DFT results

lithium hexahydridoplatinate(IV) (Li2PtH6) (Fm-3m), biaxially strained by +2.4% in the (001) plane
functional: r2SCAN
remark: without LO-TO splitting
highest zone-center phonon: 2204 cm⁻¹

PtCoF6 (R-3), biaxially strained by +0.8% in the (10-10) plane
functional: r2SCAN
remark: without LO-TO splitting
highest zone-center phonon: 556 cm⁻¹